Q: What does r²SCAN molecular dynamics give for the recoil ejection of N from the surface of rearranged form of bare β-Si3N4(0001) (N atom 0.46 Å below the topmost atom, with 3 N-Si bonds to the surface, 11.79 eV recoil along the outward surface normal, 1.50 nm² cell, 0 K, single trajectory)?
A: The normal translational energy E$_{n}$ of N at time 67.49 fs is 0.39 eV.